With DFT-LDA, we obtain for WMnFeGa [P4_222, No. 93] a density of states within about 0.4 eV of the Fermi level of 0.631 states/eV per atom.
Calculations on C12O12Ru4S4 [I-43m, No. 217] with rVV10 yield a volume of 16.0 Å³/atom.
With PBEsol+D3(BJ), we obtain for CuCd2InS4 [Cm, No. 8] a volume of 22.1 Å³/atom.
With HSE, we obtain for CsLaCdSe3 [Cmcm, No. 63] (on the lattice of CsLaCdTe3) (remark: doubtful: the result may have an error that comes from the set-up or the analysis) a mean distance from the Se site to its first shell of neighbours of 2.878 Å.
Calculations on ScCoC [P4_2/mmc, No. 131] (spins alternating (110) planes) with r2SCAN+SOC (remark: doubtful) yield a largest spin moment on one atom of 1.267 μB.
Calculations on Al5PAs4 [R-3m, No. 166] with HSE yield a density of states within about 0.2 eV of the Fermi level of 0.272 states/eV per atom.
With RPA@PBEsol, we obtain for WTiCrC3 [P-6m2, No. 187] (P-6m2 order with 0% unlike pairs) (remark: doubtful: it includes the strain energy of another functional's geometry) a formation energy of -0.09 eV/atom.
Calculations on CaLu3Se4 [Cmmm, No. 65] with SevenNet-0 (machine-learned potential) yield a formation energy of -1.70 eV/atom.